{"compound": "ZrHf7O16", "space_group": "P1", "method": "G₀W₀@r²SCAN", "calculated target G0W0 bandgap for the scissors-shifted spectrum [eV]": 6.35, "one-shot GW band gap [eV]": 6.35}
{"compound": "tetragonal MoSrO4", "method": "r²SCAN+U", "r2SCAN+U BTE 4ph share of heat-carrying phonon scattering at room temperature [%]": 7.9}
{"compound": "V3NbO8", "space_group": "Immm", "method": "r²SCAN+U", "ρ_calc [g/cm^3]": 4.96, "formation energy ΔEcp relative to the most competing phases [meV per atom]": 17}
{"compound": "CuC2H6SeCl", "space_group": "P21/c", "system": "(111) surface", "method": "r²SCAN+rVV10", "surface energy σ [J/m²]": 0.2}
{"compound": "chalcopyrite BeGeAs2", "method": "hybrid DFT (HSE06)", "magnetic moment [μB/atom]": 0.0}
{"compound": "KGeSb", "space_group": "R-3m", "method": "perturbation theory (r²SCAN)", "electronic dielectric constant supplied to AMSET": 10.0}
{"compound": "SrBa2C6F5", "space_group": "P3m1", "method": "DFT (r2SCAN)", "minimum plasma frequency over polarization directions [eV]": 0.02, "intermediate-to-maximum principal plasma frequency ratio": 1, "total solar absorptance of a smooth, flat surface [%]": 57, "daylight transmittance at a film thickness of 10 nm [%]": 98, "plasmonic figure of merit −ε′/ε″ at 633 nm": 0.00, "power reflection coefficient at 633 nm [%]": 53}
{"compound": "Y6Ca2SbSe7", "space_group": "Fm-3m", "system": "wavelength: 555, thickness: 200", "method": "PBEsol, for the best-conducting or the mean polarisation", "remark": "above a zero of ε1 at 1.84 eV that is too damped to count", "energy of the first plasmon for the polarisation of highest conductivity or averaged over polarisations [eV]": 14.77}
{"compound": "CsLaIn4I8", "space_group": "P1", "method": "r²SCAN+rVV10", "bulk elastic modulus [GPa]": 13}
{"compound": "PtV2Ti", "space_group": "P4_2/mmc", "method": "DFT (r2SCAN)", "spin polarization of the current (negative for minority spin) [%]": 0.00, "lowest plasma frequency ωp along any direction [eV]": 2.60, "ħω_p (largest principal component) [eV]": 3.77, "resistivity scaling figure of merit ρ0 × λ [10⁻¹⁶ Ω m²]": 15.2, "product of bulk resistivity and mean free path along the most favourable axis [10⁻¹⁶ Ω m²]": 10.0, "resistivity × electron MFP, worst axis [10⁻¹⁶ Ω m²]": 20.6}
{"compound": "Ni2Co3Gd", "space_group": "P6/mmm", "method": "DFT (r2SCAN)", "ρ_calc [g/cm^3]": 9.08, "formation energy ΔEcp relative to the most competing phases [meV per atom]": 44, "cohesive energy (E_coh) [eV atom⁻¹]": 4.72, "total DOS at the Fermi energy [per eV per atom]": 0.96}
{"compound": "MnAlGe", "space_group": "Imm2", "experimental value": "MnAlGe (Cu2Sb type, P4/nmm): ordered moment = 1.7 μB (for Mn, M(I) site); MnAlGe (tetragonal, P4/nmm): saturation magnetisation = 0.369 T (single crystal, 298 K, magnetization curves)", "method": "DFT (r2SCAN)", "largest atomic magnetic moment [μ_B]": 2.90, "spontaneous magnetization [T]": 0.00, "magnitude of the spin polarisation P at the Fermi energy [%]": 0.00, "ferromagnetic stabilization energy relative to the lowest competing magnetic order [meV per magnetic atom]": -184}
{"compound": "Ni3Hf3Sb4", "space_group": "I-43d", "method": "hybrid DFT (HSE06)", "calculated electronic band gap [eV]": 0.8}
{"compound": "Hg2BiTe4", "space_group": "P-3m1", "method": "r²SCAN, intrinsic part, bands filled at 300 K", "spin Hall conductivity (r2SCAN) [ħ/e S/cm]": 219, "σSH (r2SCAN, spin ∥ spin current) [ħ/e S/cm]": 90}
{"compound": "spinel MgGa2O4", "space_group": "Fd-3m", "method": "HSE06 with spin-orbit coupling where it matters", "effective mass of electrons [m₀]": 0.31}
{"compound": "Ga2Ba6O3N4", "space_group": "P-1", "method": "DFT (r2SCAN)", "volume [Å³ per atom]": 21}